HSE06 hybrid DFT predicts that a neutral vacant Rh site (Va_Rh) (site 2 of 3) in La2HfRh4Ge3 in #115 (30-atom supercell) has a DOS within ~0.4 eV of EF of 0.450 states/eV per atom. DFT (PBEsol) predicts that a neutral vacant Ni site (Va_Ni) (site 2 of 2) in CaNi2RuO6 in #146 (40-atom supercell) (remark: doubtful: the cell isn't fully relaxed) has a DOS within ~0.4 eV of EF of 0.516 states/eV per atom, a spin polarization P close to the Fermi level of 8.60 %, a M_tot per cell of 7.787 μ_B and a largest local magnetic moment (spin contribution) of 1.169 μ_B. SOGGA predicts that a neutral vacant La site (Va_La) (16-fold site) in La2Pd5Zn2 in #123 (36-atom supercell) has a DOS within ~0.4 eV of EF of 0.381 states/eV per atom. DFT (PBEsol) gives a neutral vacant P site (Va_P) (site 1 of 2) in TaNbAsP in #1 (24-atom supercell) a DOS within ~0.4 eV of EF of 0.399 states/eV per atom. HSE06 hybrid DFT gives neutral antisite Ta on the Rh sublattice (Ta_Rh) in Ta4Rh3 in #191 (28-atom supercell) a DOS within ~0.4 eV of EF of 0.593 states/eV per atom. HSE06 hybrid DFT gives a Ni substitutional on vanadium (Ni_V) (12-fold site) in V3B2 in #127 (doped with 16.7% nickel) a DOS within ~0.4 eV of EF of 0.375 states/eV per atom. r2SCAN meta-GGA predicts that a neutral vacant In site (Va_In) in Y4InSe3 in #139 (32-atom supercell) has a DOS within ~0.4 eV of EF of 0.371 states/eV per atom. DFT-LDA predicts that TiIrAl5 in P4/mmm has a DOS within ~0.4 eV of EF of 0.450 states/eV per atom.